Computed values

* tetragonal polymorph of ZrO2 (P42/nmc) with 3.12% of its cation sites taken by In and 3.12% by Ta, stress-free, one quasi-random Zr30InTaO64 cell: r2SCAN+rVV10 mean Z* of In 3.65 e, mean Z* of Zr 5.45 e, mean Z* of Ta 6.22 e, mean Z* of O -2.71 e
* adlayer of TiCp on N/Ti-terminated TiN(100), 1.07 nm² cell: r2SCAN+rVV10//rev-vdW-DF2 (remark: not checked against measurements; may be too high, as it was run without spin) integral formation energy per adsorbate at 2.8 nm⁻², Ti(s)/CH4(g)/H2(g) references 4.87 eV, integral formation energy per adsorbate at 3.7 nm⁻², Ti(s)/CH4(g)/H2(g) references 4.84 eV, integral formation energy per adsorbate at 4.7 nm⁻², Ti(s)/CH4(g)/H2(g) references 5.31 eV
* monoclinic ZrO2 (P21/c), interstitial F next to interstitial H, charge -1, spin 1/2, about C1 symmetry, nucleus: Zr with 7 O at 2.06 to 2.28 Å, 3.34 Å from the atom with the most spin: PBEsol on HSE06 geometries (remark: hardly checked against measurements for such a metal; this charge is never the stable one; the orbital term is left out, and may be large; the isotropic part lacks core polarization) ⁹¹Zr anisotropic hyperfine coupling constant b (A∥ = a + 2b) -1.51 MHz
* Ru2P (Pnma), r2SCAN structure, axes b < a < c: DFT (PBEsol) areal ballistic conductance for transport normal to the (001) plane 0.362 ×10¹⁵ S/m², areal ballistic conductance for transport normal to the (100) plane 0.427 ×10¹⁵ S/m², areal ballistic conductance for transport normal to the (010) plane 0.382 ×10¹⁵ S/m², areal ballistic conductance for transport normal to the (110) plane 0.397 ×10¹⁵ S/m², areal ballistic conductance for transport normal to the (101) plane 0.396 ×10¹⁵ S/m², areal ballistic conductance for transport normal to the (011) plane 0.375 ×10¹⁵ S/m²
* theta-CuGa2 (P4/mmm): RPBE (remark: not checked against measurements) ρ₀λ product along a (constant mean free path approximation) 9.10 ×10⁻¹⁶ Ω m², c-axis ρ₀λ figure of merit in the constant-mean-free-path approximation 11.0 ×10⁻¹⁶ Ω m², (ρ₀λ)_avg, average over transport directions, constant mean free path 9.66 ×10⁻¹⁶ Ω m²
* splitting of SiH3OC(CH3)(CHC(CH3)(O))* on Mo(111) into co-product adsorbates acetylacetonate (acac*) and SiH3*, acac: acetylacetonate: harmonic transition-state theory on rev-vdW-DF2 (remark: this method missed its lab check on barriers; it probably has a faster way to split; only an estimate, as no saddle converged) log10 of the site-normalized backward rate constant in s⁻¹ at unit coverages, 300 °C -2.6, log10 of the fraction of gas-phase collisions with the surface that lead to reaction at 300 °C 0.0
* Mo(NH2)I4 adsorbed on the Mo/N-terminated (001) surface of β-Mo2N: r2SCAN+rVV10//rev-vdW-DF2 (remark: the same calculation in rev-vdW-DF2 missed its lab check; some starts fell apart, so it may be short-lived) formation energy relative to Mo(s), HI(g), NH3(g) and H2(g) -8.84 eV
* HfO2(-111) (monoclinic, initially bare) after O → S substitution at 0.8 nm⁻², reaction O(surface) + 1/2 S2(g) → S(surface) + 1/2 O2(g), 1.31 nm² cell: r2SCAN+rVV10 (remark: not checked against measurements) mean ΔE_rxn from zero up to this coverage 1.20 eV
* magnesium- and tantalum-codoped wurtzite AlN, with 16.7% and 8.33% of cation sites occupied, respectively, (0001) film at +2% biaxial strain, one quasi-random Al36Mg8Ta4N48 cell, lowest unconstrained path found for polarization reversal in 48 formula units: HSE06 on r2SCAN+rVV10 geometries computed bandgap (at the transition state) 3.1 eV
* decomposition of surface-bound AlF2 to surface-bound AlF and fluorine adatom on Rh(211): harmonic transition-state theory on RPBE//rev-vdW-DF2 log10 of the rate constant of the forward reaction in s⁻¹ at 200 °C 5.1, log10 of the rate constant of the forward reaction in s⁻¹ at 300 °C 6.4, log10 of the rate constant of the forward reaction in s⁻¹ at 400 °C 7.3, log10 of the site-normalized backward rate constant in s⁻¹ at unit coverages, 300 °C 9.1
* bare α-quartz SiO2(0001), closed by siloxane bridges, band of the twist of CH2 bonded to C and N (4 modes per cell) at the reacting site after the step Hf(NEtMe)4 → Hf(NEtMe)3* + NEtMe*, 1.4 nm² cell: r2SCAN+rVV10 (remark: the product may have lower forms) fraction of the band's vibrational character from the assigned motion 63 %
* RuCp2 adsorbed on a free monolayer of h-BN, coverage 0.74 per nm², intact: HSE06-D3//r2SCAN+rVV10 (remark: not checked against measurements) E_slab+ads − E_slab − E_ads,free -0.51 eV
* atomic Br adsorbed on bare cubic TaN(100), distorted, coverage 0.65 per nm²: vdW-DF2 (remark: the same calculation in r2SCAN+rVV10 missed its lab check; the thin slab distorts; the surface is metastable, as it has a lower form) E_slab+ads − E_slab − E_ads,free -3.55 eV, adsorption energy per half Br2 molecule consumed, free Br2 as reference -2.50 eV
* zinc-blende SiC, Cr substituting for C (Cr(C)): DD-RSH-CAM (remark: this method missed its lab check on levels) 0–0 transition energy for electron capture starting from charge state +2 1.47 eV, lattice reorganization energy λ (e⁻ capture, initial q = +2) 0.38 eV, ⟨ħω⟩ (e⁻ capture, initial q = +2) 71 meV, lower-bound Huang-Rhys factor for capture of an electron by the defect with charge +2 5.3, classical CC-diagram barrier to nonradiative electron trapping by a defect of charge +2 0.79 eV, photoluminescence peak energy for radiative recombination of a conduction-band electron with the defect in charge state +2 1.10 eV
* low-density amorphous structure of InGaZnO4 at 5.53 grams per cubic centimetre, O atom (bonded to 1 In, 1 Ga and 2 Zn; 3.14 Å from the defect) at an O vacancy holding two H (charge +2; as one H on metal and a hydroxyl; the missing O was bonded to 4 In; nearest metals In at 2.3 Å, In at 2.3 Å, In at 2.3 Å, In at 2.6 Å and Ga at 3.6 Å): r2SCAN meta-GGA (remark: such values missed their lab check; a learned potential made the glass) C_Q(¹⁷O) -3.22 MHz, asymmetry parameter of the nuclear quadrupole interaction 0.82
* SiCl2OH* → SiClOH* + Cl* on the Si-terminated (10-11) surface of hexagonal MoSi2: rev-vdW-DF2 (remark: this method missed its lab check) activation energy from the adsorbed reactant 0.42 eV
* gas-phase dissociative ionization e⁻ + HNEtMe → C2H5⁺ + NHMe + 2 e⁻, parent molecule: ethylmethylamine: ωB97M-V//ωB97X-D3(BJ) thermodynamic threshold (T = 0 K) 11.43 eV
* aqueous cleavage of the Si-O bond of Si(CH(CH3)2)(OH)2-OSiH3 (a cluster model of a low-k film or a silane's monolayer) by acid hydrolysis with H3O⁺, 3 further explicit waters, etchant at 1 mol/L, associative path: ωB97M-V/SMD//B3LYP-D4 (remark: this method missed its lab check; probably too high, as the hydronium must stay beside the bond) electronic energy of the pre-reaction complex with respect to the separated reactants -40.3 kJ mol⁻¹, electronic energy of the first transition structure (Si–O formation accompanied by 2 H transfers) measured from the reactants at infinite separation 20.9 kJ mol⁻¹, electronic energy of INT (adduct) relative to infinitely separated reactants 18.8 kJ mol⁻¹, ΔE(TS2, Si–O cleavage + H transfer) vs. separated reactants 26.0 kJ mol⁻¹, E_elec(PC) rel. to isolated reactants -21.4 kJ mol⁻¹
* AuAl2 (Fm-3m), bound O–vacancy pair, with the vacancy on the Au site,: PBEsol on rescaled r2SCAN geometries (remark: not checked against measurements) log10 of the vacancy concentration per host atom required to trap 50% of the O at 100 °C -26.5, log10 of the vacancy concentration per host atom required to trap 50% of the O at 400 °C -14.9, log10 of the vacancy concentration per host atom required to trap 50% of the O at 800 °C -9.5
* amorphous In-Ga-Zn oxide (In:Ga:Zn = 3:1:2), In atom (bonded to 6 O; 3.63 Å from the defect) at interstitial H (charge -1; as H on metal; nearest metals Ga at 1.7 Å, In at 1.9 Å, Zn at 2.2 Å, Ga at 3.0 Å and In at 3.4 Å): HSE06 on r2SCAN geometries (remark: such values missed their lab check, which had only other elements; a learned potential made the glass; the structure isn't a minimum in HSE06; usually not the lowest form at this charge) ¹¹⁵In C_Q 170 MHz
* YCl2(CO)⁺ formation from gaseous YCl3(CO)⁺ by neutral loss of Cl: ωB97M-V//ωB97X-D3(BJ) (remark: not checked against measurements) 0 K dissociation energy 1.23 eV
* reaction CH* → C* + H* on Al-terminated γ-TiAl(110): optB88-vdW//rev-vdW-DF2 (remark: the same calculation in rev-vdW-DF2 missed its lab check) activation energy from the adsorbed reactant 1.19 eV
* stepwise complex formation [CoF3(H2O)3]⁻ + F⁻ ⇌ [CoF4(H2O)2]²⁻ + H2O in water: r2SCAN-D4/SMD//B3LYP-D4 with 12 explicit outer waters (remark: the same calculation in ωB97M-V/SMD missed its lab check; the method's mean absolute error on like measurements is 1.9 log units) common logarithm of the equilibrium binding constant at 25 °C -7.4
* the reaction CHCHCHCHC* → CHCCHCHC* + H* on W(110): RPBE//rev-vdW-DF2 (remark: not checked against measurements) reaction energy at infinite separation of the adsorbed species -0.81 eV